Calculated properties

Q: What does DFT (r2SCAN) give for LiMg2Cu3 [#194]?
A: The middle principal plasma frequency normalised by the highest is 1, the solar absorptivity of a planar surface is 19 %, the light transmittance τv of a layer of thickness 10 nm under daylight illumination is 36 %, the plasmonic quality factor −ε1/ε2 at 800 nm is 1.58, the optical reflectance for 800 nm light is 86 % and the reflectance contrast between polarisations at 800 nm is 12 points.